First-principles data

Task: estimate the PBEsol result for the (100) surface of TaWO$_4$ in Cmmm (3.5-Å-thick slab).
Answer: density of states within about 0.2 eV of the Fermi level 0.631 states/eV per atom

Task: estimate the BLYP result for a neutral La vacancy (V_{La}) in LaRbS2 in R-3m (28 atoms/cell).
Answer: net spin moment of the cell 3 μB and largest spin moment on one atom 0.234 μB

Task: estimate the r2SCAN result for Nb substituting for Mo in Na2MoO4 in I41/amd (1 in 4).
Answer: net spin moment of the cell 1 μB and largest spin moment on one atom 0.193 μB

Task: estimate the HSE06@PBE result for the (010) surface of InGaAlAs$_3$ in Imm2 (6.2-Å-thick slab).
Answer: electron affinity 4.58 eV

Q: What does LDA give for a freestanding sheet of C (carbon) in R$\bar{3}$m (number of layers: 1)?
A: The cleavage energy is 0.15 J/m2.

Task: estimate the PBE+D3(BJ) result for a freestanding sheet of InSbTe$_3$ in R3m (number of layers: 2).
Answer: cleavage energy 0.48 J/m2

Task: estimate the r2SCAN result for the (11$\bar{2}$0) surface of WC-type niobium nitride (8.8-Å-thick slab) (remark: doubtful: it includes the strain energy of another functional's geometry).
Answer: surface energy 3.21 J/m2

Task: estimate the PBE result for the (001) surface of CoNiAl$_2$ in P2$_1$ (9.1-Å-thick slab) (remark: doubtful: it includes the strain energy of another functional's geometry).
Answer: surface energy 2.47 J/m2

Q: What does WC give for AgCu in R$\bar{3}$m?
A: The density of states within about 0.2 eV of the Fermi level is 0.277 states/eV per atom and the mean Fermi velocity is 12.63 10⁵ m/s.

Task: estimate the r2SCAN result for a freestanding sheet of Mo$_2$S$_3$Se in Cm (number of layers: 1) (remark: doubtful).
Answer: electron affinity 4.06 eV

Task: estimate the LDA result for oxygen replacing nitrogen (ON) in Ta$_2$CN in Pmma (1/8 substitution).
Answer: density of states within about 0.4 eV of the Fermi level 0.407 states/eV per atom

Q: What does HSE06@PBE give for a neutral sulfur vacancy defect (VS) (site 2 of 3) in 6H-zinc sulphide (supercell of 36 atoms)?
A: The theoretical widest gap near the Fermi level is 2.943 eV and the theoretical gap between filled and empty levels is 2.943 eV.
In experiments on undoped ZnS (6H, P63mc), the band gap is 3.84 eV.

Task: estimate the PBE result for a neutral phosphorus vacancy defect (VP) in cristobalite-type boron phosphate in I$\bar{4}$ (30-atom host supercell, chemical potentials taken from the elemental phases).
Answer: defect formation energy 11.69 eV

Q: What does PBE give for the neutral hydrogen interstitial (H$_\text{i}$) in WMo in Cmmm (supercell of 32 atoms)?
A: The largest shift of a host atom is 0.070 Å.

Q: What does HSE03 give for HfZrGe2O8 in I-4?
A: The theoretical widest gap near the Fermi level is 5.649 eV and the theoretical gap between filled and empty levels is 5.649 eV.

Q: What does PBE give for the (11-20) surface of InGaPSb in P3m1 (4.2 Å film)?
A: The theoretical smallest direct gap is 1.623 eV.

Q: What does PBE+D3(BJ) give for AlIn$_2$Ga$_3$As$_6$ in P31m (remark: doubtful: the gap is so narrow that the bands may be crossed or inverted)?
A: The theoretical band gap is 0.06 eV.

Task: estimate the MACE-MPA-0 (machine-learned potential) result for hafnium replacing bismuth (HfBi) in BiRuO$_3$ in R3c (1/6 substitution) (remark: doubtful: it relaxed to a cell whose proportions differ from the given one's by over 8%).
Answer: substitution energy -5.23 eV

Task: estimate the PET-OMAD-S (machine-learned potential) result for a neutral boron vacancy defect (VB) in LaIr$_3$B$_2$ in P6/mmm (36-atom host supercell, chemical potentials taken from the elemental phases).
Answer: defect formation energy 0.51 eV

Task: estimate the PBEsol result for the (11$\bar{2}$0) surface of rhombohedral germanium telluride (8.5-Å-thick slab).
Answer: electron affinity 4.16 eV
Experimentally, GeTe (R3m) has an electron affinity of 4.2 eV (2e+20 carriers per cm³, from Al-Al2O3-GeTe junction, tunnelling).

Q: What does HSE06@PBE give for the (010) surface of Mg$_3$Zn$_3$SSe$_5$ in Cm (18.5-Å-thick slab)?
A: The theoretical smallest direct gap is 2.883 eV.

Task: estimate the PET-MAD-S 1.6 (machine-learned potential) result for a neutral germanium-on-silicon antisite (GeSi) in Ti$_3$Co$_3$GeSi$_2$ in P31m (27-atom host supercell, chemical potentials taken from the elemental phases).
Answer: defect formation energy 0.50 eV

Task: estimate the PBEsol result for Al$_5$InP$_3$As$_3$ in P1 (remark: doubtful).
Answer: mean electron mass 0.32 m_e

Task: estimate the MACE-MPA-0 (machine-learned potential) result for Fe$_2$Co$_2$PdPtMn$_2$ in R3m.
Answer: volume 13.3 Å³/atom

Q: What does PBEsol give for a neutral silicon-on-germanium antisite (SiGe) (next to 3 Ge and 1 Si) in SiGe in P3m1 (in the germanium-rich limit, using a cell of 32 atoms)?
A: The defect formation energy is -0.08 eV.

Task: estimate the HSE06@PBE result for a film, in (11$\bar{2}$0) orientation, of CdS (cadmium sulphide) (approximately 8 Å thick, with Te on the outermost S sites).
Answer: theoretical smallest direct gap 2.555 eV

Task: estimate the LDA result for a freestanding sheet of Sb$_2$Cl$_3$I$_3$ in P31m (number of layers: 2).
Answer: cleavage energy 0.14 J/m2

Task: estimate the PBEsol result for a neutral phosphorus-on-aluminum antisite (PAl) in Ga$_2$AlP$_2$As in P3m1 (24-atom host supercell, chemical potentials taken from the elemental phases) (remark: doubtful).
Answer: defect formation energy 2.51 eV

Task: estimate the WC result for Pt3ZnS5O in Amm2 (remark: doubtful: it includes the strain energy of another functional's geometry).
Answer: energy of mixing from Pt3ZnO6 and Pt3ZnS6 in the Cmmm structure 47.42 meV/atom

Task: estimate the r²SCAN+rVV10 result for Ge$_2$SbBiS$_5$ in P3m1.
Answer: theoretical smallest direct gap 0.647 eV

Q: What does PBEsol give for the (001) surface of Ti2Pd3 in Cmcm (9.1 Å film)?
A: The theoretical band gap is 0.00 eV.

Q: What does PBEsol give for a film, in (100) orientation, of ZrO$_2$ (zirconium dioxide) (with a thickness of about 10 Å)?
A: The electron affinity is 3.79 eV.